Calculated properties

When MnFe [P-6m2, #187] is calculated with HSE12s, the density of states within about 0.4 eV of the Fermi level is 0.851 states/eV per atom.
We ran SevenNet-0 (machine-learned potential) on Ta<sub>3</sub>Ni<sub>2</sub> [I4/mmm, #139] and found that its volume is 15 Å³ per atom.
We ran HSEsol on the (010) surface of CsRbHOCl [Cm, #8] (thickness t = 8.6 Å) and found that its electron affinity is 0.8 eV.
When SrPd<sub>2</sub>Bi<sub>2</sub> [P-1, #2] is calculated with r2SCAN+rVV10+SOC, the density of states within about 0.4 eV of the Fermi level is 0.465 states/eV per atom.
We ran HISS+SOC on a (010) film of CsRbTlBi (about 9 Å thick (on the ordered crystal's own axes), with Na for the outermost Rb) (remark: doubtful: the gap is so narrow that the bands may be crossed or inverted) and found that its computed smallest direct gap is 0.370 eV.
When carbon at the phosphorus position (C<sub>P</sub>) in CaPS<sub>3</sub> [P2<sub>1</sub>/c, #14] (1-in-8 replacement) is calculated with SOGGA, the net spin moment of the cell is 1 μB and the largest spin moment on one atom is 0.275 μB.
We ran DFT-PBEsol on arsenic at the copper position (As<sub>Cu</sub>) in PtCu<sub>3</sub> [Pm-3m, #221] (1-in-24 replacement) and found that its substitution energy is -0.4 eV.
When Sc6N5 [C2/m] is calculated with DFT-HSE06, the density of states within about 0.4 eV of the Fermi level is 0.172 states/eV per atom.